{"compound": "the reaction (CH3)2NNH2* → CH3N(CH2)NH2* + H* on Ir(111) precovered with 1.9 hfac per nm²", "system": "1.61 nm² cell, hfac: hexafluoroacetylacetonate", "method": "r2SCAN+rVV10//rev-vdW-DF2", "remark": "the same calculation in rev-vdW-DF2 missed its lab check on clean surfaces' barriers", "activation barrier from the adsorbed reactant [eV]": 0.78}
{"compound": "the reaction CH3OH* → CH2OH* + H* on Ru(0001) precovered with 9.8 CO per nm²", "system": "1.02 nm² cell", "method": "r2SCAN+rVV10//rev-vdW-DF2", "remark": "the same calculation in rev-vdW-DF2 missed its lab check on clean surfaces' barriers", "activation barrier from the adsorbed reactant [eV]": 1.14, "reverse activation barrier from the separately adsorbed products [eV]": 1.04, "energy of the transition state less that on the clean surface, both relative to the gas [eV]": 0.20}
{"compound": "reaction Cu(Cp)* → Cu* + (Cp)* on Al/Cu-terminated η2-CuAl(001) (axes b < c < a)", "method": "RPBE//rev-vdW-DF2", "activation barrier from the adsorbed reactant [eV]": 0.64}
{"compound": "reaction Rh(EtCp)(chd)* → Rh(cyclo[CH2CHCHCHCHCH])(EtCp)* + H* on Rh(211) precovered with 7.9 O per nm²", "system": "1.78 nm² cell, chd: 1,3-cyclohexadiene", "method": "r2SCAN+rVV10//rev-vdW-DF2", "remark": "the same calculation in rev-vdW-DF2 missed its lab check on clean surfaces' barriers; the layer rearranges into a higher form than its reference, and a lower one may exist; an adsorbate's ring lies on the surface, and has nearly left its metal; the slab's lower magnetic state isn't used", "activation barrier from the adsorbed reactant [eV]": 1.11}
{"compound": "reaction AlH(dmap)* → Al(dmap)* + H* on Al-terminated Ni2Al3(10-11)", "system": "dmap: 1-dimethylamino-2-propoxide", "method": "RPBE//rev-vdW-DF2", "activation barrier from the adsorbed reactant [eV]": 0.47}
{"compound": "splitting of adsorbed SiH3N(C(CH3)(NCH3))(CH3) into surface-bound SiH3 and N,N'-dimethylacetamidinate fragments on the CoSi2(110) face terminated by both cobalt and silicon", "system": "Me-amd: N,N'-dimethylacetamidinate", "method": "RPBE//rev-vdW-DF2", "remark": "it probably has a faster way to split; DFT didn't follow the whole path; the reactant is unbound in this method, so this means little", "activation barrier from the adsorbed reactant [eV]": 0.08}
{"compound": "Al(CH3)3(a) → Al(CH3)2(a) + CH3(a) on bromine-precovered molybdenum (321) at 6.3 Br nm⁻²", "system": "1.11 nm² of surface per periodic cell", "method": "RPBE//rev-vdW-DF2", "remark": "an adsorbed state may be short-lived; the reactant is unbound in this method, so this means little", "activation barrier from the adsorbed reactant [eV]": 0.06}
{"compound": "reaction NiCp(NO)* → Ni(Cp)* + NO* on Al/Ni-terminated NiAl(110) precovered with 10.7 H per nm²", "system": "0.94 nm² of surface per periodic cell", "method": "r2SCAN+rVV10//rev-vdW-DF2", "remark": "the same calculation in rev-vdW-DF2 missed its lab check on clean surfaces' barriers; the layer rearranges into a higher form than its reference, and a lower one may exist; the barrier may be too high, as the path starts above the reactants' lowest state", "activation barrier from the adsorbed reactant [eV]": 1.01}